r2SCAN predicts that orthorhombic CsPbBr3 (cesium lead tribromide) [Cmcm] (+2.4% biaxial strain in the (010) plane) has a lattice parameter a of 4.619 Å, a b-axis length of 14.24 Å, a length of lattice vector c of 11.89 Å, a crystallographic density Dx of 4.925 g/cc, an average nearest-neighbor distance of 3.186 Å and a shortest bond length from Br to its first coordination sphere of 3.049 Å. In the lab, unstrained CsPbBr3 (orthorhombic, Pnma) shows a density of 4.87 g/cm³ (300 K).
vdW-DF gives monoclinic Bi4SSe5 [C2/m] (remark: doubtful: the gap is so narrow that the bands may be inverted) an average electron effective mass of 0.18 m0.
r2SCAN predicts that chalcopyrite cadmium silicon phosphide (-0.5% biaxial strain in the (001) plane) (remark: without LO-TO splitting) has a highest-frequency Γ mode without LO–TO splitting of 481 cm⁻¹.
SCAN+rVV10 predicts that rhombohedral Au2PtBa3As3 [R32] has a density of states within about 0.2 eV of the Fermi energy of 0.170 states/eV per atom.